Computed values

Calculations on HgCd$_5$S$_3$Te$_3$ (Cm, #8) with optPBE-vdW (remark: doubtful: the gap is so narrow that the bands may be inverted) yield an average electron effective mass of 0.05 mₑ.
With PET-OMat-S (machine-learned potential), we obtain for Au substituting for Cu in Pt7Cu2 (P-31m) (1 in 6) a ΔE$_{sub}$ of 0.6 eV.
With SevenNet-0 (machine-learned potential), we obtain for NiCo$_2$Ta (I$\bar{4}$m2, #119) a bulk modulus B$_0$ of 212 GPa.
With hybrid DFT (HSE06), we obtain for GaNi$_2$V (I4/mmm, #139) a density of states N(E) averaged over approximately E$_F$ ± 0.2 eV of 0.443 states/eV per atom and an average v$_F$ of 4.075 10⁵ m/s.
With hybrid DFT (HSE06), we obtain for YZnSn2 (P4/nmm) a theoretical VBM–CBM gap of 0.0 eV.
With DFT (LDA), we obtain for a neutral Cd-site vacancy (V$_\text{Cd}$) (site 3 of 6) in Cd$_6$S$_5$Se (Cm, #8) (simulation box of 36 atoms) a theoretical widest DOS gap near the Fermi level E$_F$ of 0.885 eV and a theoretical energy of the lowest unoccupied state relative to the highest occupied state of 0.000 eV.
With hybrid DFT (HSE06), we obtain for Cl substituting for S (Cl$_\text{S}$) (site 1 of 2) in cadmium sulfide (CdS) (Pmmn, #59) (on 1 of 12 sublattice sites) a theoretical widest DOS gap near the Fermi level E$_F$ of 1.885 eV and a theoretical energy of the lowest unoccupied state relative to the highest occupied state of 0.000 eV. In experiments on undoped CdS (hexagonal, P63mc), the band gap is 2.42 eV.
With PET-OMat-S (machine-learned potential), we obtain for the (100) surface of WRhPt (Imm2) (5.5 Å film) a specific surface energy of 2.4 J/m2.
Calculations on the SnCdPbS$_3$(11$\bar{2}$0) surface (P3m1, #156) (d$_{slab}$ = 6.0 Å) with PET-OMat-S (machine-learned potential) yield a specific surface energy of 0.3 J/m2.
Calculations on Ru substituting for Ti (Ru$_\text{Ti}$) in antiferrodistortive strontium titanate (on 1 of 8 sublattice sites) with optB88-vdW yield a net magnetic moment of the simulation cell (spin only) of 2.001 Bohr magnetons and a maximum local spin moment of 1.339 Bohr magnetons.
Calculations on the Sn$_4$Ir$_4$Ca$_3$(001) surface (I$\bar{4}$3m, #217) (d$_{slab}$ = 8.0 Å) with DFT-PBEsol yield a density of states N(E) averaged over approximately E$_F$ ± 0.2 eV of 0.710 states/eV per atom.
With SCAN, we obtain for Cu$_4$NaS$_4$ (P$\bar{3}$m1, #164) (remark: doubtful: it includes the strain energy of another functional's geometry) a formation energy of -0.5 eV/atom.
Calculations on a neutral O-site vacancy (V$_\text{O}$) in thallium periodate (TlIO$_4$) (I4$_1$/a, #88) (24-atom supercell, referenced to the pure elements) with DFT-PBEsol yield a defect formation enthalpy ΔH$_f$ of -0.3 eV.
With SOGGA11, we obtain for a neutral P-on-Mg antisite in MgAgP (F-43m) (24-atom cell, from the pure elements) a defect formation enthalpy ΔH$_f$ of 3.5 eV.
With DFT (r2SCAN), we obtain for a neutral Au vacancy (4-fold site) in YAu2GaAl (P4/nmm) (30-atom cell, from the pure elements) a defect formation enthalpy ΔH$_f$ of 1.2 eV.
With DFT (r2SCAN), we obtain for a neutral Co-site vacancy (V$_\text{Co}$) (site 2 of 2) in In$_2$Co$_3$O$_8$ (C2/m, #12) (simulation box of 26 atoms) an average outward displacement of the defect's nearest neighbors of 0.188 angstrom and a largest displacement of a host atom of 0.234 angstrom.
Calculations on GaNi$_2$Ca (P6$_3$/mmc, #194) with r2SCAN+rVV10 yield a density of states N(E) averaged over approximately E$_F$ ± 0.2 eV of 0.597 states/eV per atom.
With MS-B86bl, we obtain for Ga substituting for B (Ga$_\text{B}$) in Rh$_6$BSn$_4$ (P6$_3$/mmc, #194) (on 1 of 4 sublattice sites) a density of states N(E) averaged over approximately E$_F$ ± 0.4 eV of 0.303 states/eV per atom.
Calculations on La substituting for Ba (La$_\text{Ba}$) in Cu$_4$BaO$_4$ (P4/nbm, #125) (on 1 of 4 sublattice sites) with HSEsol yield a net magnetic moment of the simulation cell (spin only) of 7 Bohr magnetons and a maximum local spin moment of 0.443 Bohr magnetons.
Calculations on the Mg$_3$Ca(10$\bar{1}$1) surface (P6$_3$/mmc, #194) (d$_{slab}$ = 15.7 Å) with MS-PBEl (remark: doubtful: it includes the strain energy of another functional's geometry) yield a specific surface energy of 0.6 J/m2.
With WC, we obtain for In substituting for Pd (In$_\text{Pd}$) in PdMgSrGe$_2$ (I$\bar{4}$m2, #119) (on 1 of 5 sublattice sites) (remark: doubtful: it includes the strain energy of another functional's geometry) a ΔE$_{sub}$ of 0.6 eV.
With DFT (r2SCAN), we obtain for S substituting for O (S$_\text{O}$) (next to 2 Ga and 1 Ge) in alpha-Ga$_4$GeO$_8$ (C2/m, #12) (12.5% S doping) a theoretical widest DOS gap near the Fermi level E$_F$ of 0.234 eV and a theoretical energy of the lowest unoccupied state relative to the highest occupied state of 0.234 eV.
With DFT (LDA), we obtain for the CoYSi(100) surface (P4/nmm, #129) (d$_{slab}$ = 7.8 Å) a work function of 3.6 eV.
Calculations on the CuSrGe(100) surface (I4$_1$md, #109) (d$_{slab}$ = 8.6 Å) with DFT-PBEsol yield a work function of 3.2 eV.
With hybrid DFT (HSE06), we obtain for a neutral Ge-site vacancy (V$_\text{Ge}$) (site 3 of 5) in ordered Sn$_{0.25}$Ge$_{0.75}$ (C2, #5) (Sn-rich limit, 36-atom supercell) (remark: doubtful: it includes the strain energy of another functional's geometry) a defect formation enthalpy ΔH$_f$ of 2.7 eV.
With r2SCAN+rVV10, we obtain for Ni substituting for Sc in scheelite-type ScVO4 (I41/a) (1 in 10) a net magnetic moment of the simulation cell (spin only) of 3 Bohr magnetons and a maximum local spin moment of 1.998 Bohr magnetons.
With PET-OMat-S (machine-learned potential), we obtain for SnSi$_3$CGe$_3$ (R3m, #160) (remark: without LO-TO splitting) a highest phonon wavenumber at q = 0 (without LO–TO splitting) of 704 cm^-1.
Calculations on Ir$_5$Ti (Cmmm, #65) with hybrid DFT (HSE06) yield a density of states N(E) averaged over approximately E$_F$ ± 0.2 eV of 0.602 states/eV per atom.
With DD-PBE0, we obtain for S substituting for Se (S$_\text{Se}$) in GaKSe$_2$ (C2/c, #15) (on 1 of 16 sublattice sites) a theoretical widest DOS gap near the Fermi level E$_F$ of 4.072 eV and a theoretical energy of the lowest unoccupied state relative to the highest occupied state of 4.072 eV.
Calculations on the RuHf$_2$(110) surface (P4/mmm, #123) (d$_{slab}$ = 9.1 Å) with hybrid DFT (HSE06) yield a theoretical VBM–CBM gap of 0.0 eV.
Calculations on ordered SnS$_{0.2}$Te$_{0.8}$ (R$\bar{3}$m, #166) with PET-MAD-S 1.6 (machine-learned potential) yield a bulk modulus B$_0$ of 40 GPa.
With r2SCAN+D3(BJ)-ATM+SOC, we obtain for Ga substituting for Zn (Ga$_\text{Zn}$) in stannite InZn$_2$CuS$_4$ (on 1 of 8 sublattice sites) a ΔE$_{sub}$ of 1.7 eV.